Rh$_2$SrH$_7$ (space group Cmmm, no. 65); r2SCAN; interband ε2 (3 eV) 4.2; interband ε2 (5 eV) 3.2
Cd$_2$MgYb (space group Fm$\bar{3}$m, no. 225); r2SCAN; interband ε2 (3 eV) 11; interband ε2 (5 eV) 3.5
Hf$_8$C$_4$N (space group R$\bar{3}$m, no. 166); r2SCAN; interband ε2 (3 eV) 9.6; interband ε2 (5 eV) 7.3
Sn$_2$InPt$_3$Y$_3$ (space group Amm2, no. 38); r2SCAN; interband ε2 (3 eV) 17; interband ε2 (5 eV) 8.5